## gas-phase dissociative electron attachment e⁻ + CoCp(CO)(py) → Co(CO)(py) + Cp⁻, py: pyridine
ωB97M-V//ωB97X-D3(BJ) results
remark: not checked against measurements; a ground state's spin is unsure
thermodynamic threshold (T = 0 K): 1.12 eV

## amorphous InGaZnO4 with a surface OH density of 6.9 nm⁻², band of the Al-O stretch of OH bonded to Al, Ga and In (mixed with the Ga-O stretch of O bonded to Al, Ga and In; 2 modes per cell) at the reacting site after the step O-H* + O-AlMe2* → (O)2AlMe* + CH4 (earlier: AlMe3 monomer binds at O-H and loses Me as CH4), in-plane cell area of 1.2 nm²
r²SCAN+rVV10 results
remark: one small patch, and a learned potential made the glass; the product may have lower forms
average bond length for the stretching mode: 1.828 Å

## [VOF(OH)2(H2O)]− in water, trigonal-bipyramidal coordination, one unpaired electron
ωB97M-V/SMD//B3LYP-D4 with 12 explicit outer waters results
net intrinsic atomic orbital charge of the outer-sphere water molecules: -0.23 e

## clean GaAs(001)-β2(2×4), neutral Bi atom on As's site, 2.55 nm² cell
HSE06-D3(BJ)//r²SCAN+rVV10 results
remark: r2SCAN+rVV10 missed its lab check
layer-7-to-top-layer segregation energy, negative if favourable: -0.94 eV
segregation energy from the seventh atomic layer to the third atomic layer (a fourfold site) (negative if favourable): -0.40 eV
segregation energy from the seventh atomic layer to the third atomic layer (a threefold site next to one anion) (negative if favourable): -1.02 eV
energy change on moving the atom from the seventh to the fifth atomic layer, negative if favourable: -0.20 eV

## added lanthanum atom in amorphous SiO2 of normal density made by bond switching, most stable site in each amorphous cell, cell-averaged
r²SCAN results
remark: not checked against measurements; the glass is a bond-switching model
trap level E_t − E_v (3+/2+): 2.19 eV
trap level E_t − E_v (2+/+): 2.54 eV
trap level E_t − E_v (+/0): 5.02 eV

## hydrogen-covered silicon (001)-2×1 surface with its in-plane lattice parameter changed by +3.0%, neutral S atom on Si's site, A = 2.51 nm² per surface cell
rev-vdW-DF2//r²SCAN+rVV10 results
remark: r2SCAN+rVV10 missed its lab check; may include the trapping of the dopant's carrier
energy change on moving the atom from the ninth layer to the top layer: 0.38 eV
segregation energy from layer 9 to layer 3 (beneath a dimer row), negative if favorable: -0.24 eV
E_seg, 9th → 4th layer, under a dimer row (negative if favorable): 0.00 eV
segregation energy from the ninth atomic layer to the top atomic layer, with that site's H released to the gas as ½ H2, negative if favourable: -1.07 eV

## Ta3N5 with an amorphous structure, reaction Ta-N + H2 → Ta-H + H-N of one molecule with one Ta-N bond, average of 3 typical bonds
PBE0-D3(BJ) on r²SCAN+rVV10 geometries results
remark: the same calculation in r2SCAN+rVV10 missed its lab check on reaction energies; a learned potential made the glass; the search is unsure in glasses with a metal; many such bonds gave no path; at some sites the attacked bond doesn't fully break
energy of the product minus that of the free molecule plus the empty glass: 0.54 eV

## gaseous NbI2, name: niobium diiodide
binary-encounter-Bethe (BEB) theory on G0W0 levels//ωB97X-D3(BJ) results
remark: not checked against measurements
total cross section for ionization by electron impact at 70 eV: 16.6 Å²
total cross section for ionization by electron impact at 100 eV: 15.2 Å²
total cross section for ionization by electron impact at 200 eV: 11.1 Å²
total cross section for ionization by electron impact at 500 eV: 6.16 Å²
total cross section for ionization by electron impact at 1000 eV: 3.65 Å²